Q: What does HSE06 (relaxed in HSE06) give for low-density a-InGaZnO₄ containing one V_O, ρ = 5.53 g cm⁻³ (averaged over sites) (remark: a learned potential made the glass; not checked against measurements)?
A: The lowest single-hop barrier (charge +2, the vacancy moves) is 0.69 eV.